The N_O-V_Al complex in θ-alumina (space group C2/m) (charge -1, spin 1/2, on the Al site with 4 O at a mean 1.77 Å and the O site with 3 Al at a mean 1.79 Å, about C1 symmetry, nucleus: O with 4 Al at 1.78 to 2.03 Å, 2.89 Å from the atom with the most spin) was studied in HSE06 (remark: this charge is never the stable one), where its Np↑ − Np↓ in the atom's PAW sphere equals 0.007 electrons.
Within HSE06, the Y_Al-N_i complex in aluminum nitride (charge +2, spin 1/2, about C1 symmetry, nucleus: N with 1 N at 1.19 Å, 1 Al at 1.88 Å and 1 Y at 2.35 Å, part of the defect and with the most spin) is found to have a Np↑ − Np↓ in the atom's PAW sphere of 0.365 electrons.
The Si_Ga-Ti_Ga complex in monoclinic gallium oxide (charge +1, spin 1/2, on the Ga site with 4 O at a mean 1.84 Å and the Ga site with 6 O at a mean 2.00 Å, about Cs symmetry, nucleus: O with 2 Ga at 1.82 to 1.93 Å and 1 Ti at 2.00 Å, 2.0 Å from the atom with the most spin, mean of 2 alike) was studied in HSE06, where its Np↑ − Np↓ in the atom's PAW sphere equals -0.003 electrons.
Co_Zr in monoclinic zirconia (space group P21/c) (charge +1, spin 2, about C1 symmetry, nucleus: O with 1 Co at 1.94 Å and 3 Zr at 2.23 to 2.35 Å, 1.94 Å from the atom with the most spin) was studied in HSE06 (remark: a lower, rearranged state exists; the ground state is unsure), where its Np↑ − Np↓ in the atom's PAW sphere equals 0.010 electrons.
Within HSE06, Hg_Ga in gallium nitride (charge +1, spin 1, about Cs symmetry, nucleus: N with 3 Ga at 1.95 to 1.96 Å and 1 Hg at 2.29 Å, with the most spin, mean of 2 alike) is found to have a Np↑ − Np↓ in the atom's PAW sphere of 0.380 electrons.
The F_O-La_Hf complex in monoclinic hafnium oxide (space group P21/c) (charge +1, spin 1/2, on the O site with 3 Hf at a mean 2.08 Å, about C1 symmetry, nucleus: O with 1 O at 2.09 Å and 4 Hf at 2.21 to 2.46 Å, 2.09 Å from the atom with the most spin) was studied in HSE06, where its Np↑ − Np↓ in the atom's PAW sphere equals 0.388 electrons.
The Ge_Y-H_i complex in C-type yttrium oxide (charge -1, spin 1/2, on the Y site with 6 O at a mean 2.28 Å, about C1 symmetry, nucleus: O with 1 Ge at 1.93 Å and 3 Y at 2.24 to 2.41 Å, 1.93 Å from the atom with the most spin) was studied in HSE06 (remark: this charge is never the stable one), where its Np↑ − Np↓ in the atom's PAW sphere equals 0.032 electrons.
Within HSE06, the C_B-C_N complex in zinc-blende boron nitride (charge +1, spin 1/2, about Cs symmetry, nucleus: N with 4 B at 1.53 to 1.58 Å, 2.65 Å from the atom with the most spin) is found to have a Np↑ − Np↓ in the atom's PAW sphere of 0.026 electrons.